[PET-OMAD-S (machine-learned potential)] C54 TiSi₂, (001) surface plane, 10.6 Å film: γ_surf = 2.05 J/m²
[DFT-PBEsol] NiCoSi₄ (space group C2/m, no. 12), (100) surface plane, 18.5 Å film: E_vac − EF = 4.96 eV
[DFT-PBE] Y2LuScO6 (space group R3), neutral Sc-on-Y antisite (site 1 of 2), 30-atom cell: calculated width of the largest electronic gap close to EF = 4.225 eV, calculated energy separation between the highest filled and lowest empty states = 4.225 eV
[DFT (LDA)] PbBrI (space group R3m, no. 160), ultrathin sheet, 3 layers (remark: doubtful): electron affinity χ = 4.48 eV
[HSEsol] ZnHg₂SeTe₂ (space group Imm2, no. 44), (100) surface plane, 4.4 Å film: electron affinity χ = 3.60 eV
[DFT-PBE] ordered NiSi₀.₅Ge₀.₅ (space group Pmc2₁, no. 26), (010) surface plane, 17.3 Å film: E_vac − EF = 4.32 eV
[DFT-PBE] C40 NbSi₂, (0001) surface plane, 6.6 Å film: E_vac − EF = 4.15 eV [expt.: NbSi2 (P6222): work function = 4.18 eV (298 K)]
[PBE+D3] BiSb₃Te₆ (space group Cm, no. 8), ultrathin sheet, 2 layers: ionization potential = 4.73 eV
[DFT-PBEsol] Ti₄CN (space group Cmmm, no. 65): lattice parameter a = 6.985 Å, cell parameter along the b axis = 6.988 Å, lattice parameter c = 3.057 Å
[DFT-r2SCAN] bcc Fe, (001) surface plane, 4.3 Å film: total magnetic moment per atom = 3.02 μB/atom
[DFT (LDA)] TaWO4 (space group Cmmm), N substituting for O (next to 1 Ta and 2 W), 6.25% N (remark: doubtful: the cells may differ in a second way, such as a distortion that only some of them made, so their differences needn't come from the stated change): DOS near EF (about ±0.4 eV) = 0.361 states/eV per atom
[optB86b-vdW] SiTe₂, ultrathin sheet: E_vac − EF = 5.01 eV
[PW91] Bi₂O₂Se (space group I4/mmm, no. 139), (100) surface plane, 3.9 Å film: ionization potential = 4.98 eV [expt.: Bi2O2Se (I4/mmm): ionisation energy = 5.1 eV (n-type, valence band level)]
[PBE+SOC] PtTe (space group R3̄m, no. 166): DOS near EF (about ±0.2 eV) = 0.495 states/eV per atom, mean magnitude of the group velocity on the Fermi surface = 7.211 10⁵ m/s
[DFT-PBEsol] Hg₂Cd₂SeTe₃ (space group P3m1, no. 156), (112̄0) surface plane, 9.1 Å film: electron affinity χ = 4.26 eV
[DFT-PBE] Sc2In2AlN5 (space group Imm2): CBM effective mass = 0.18 m0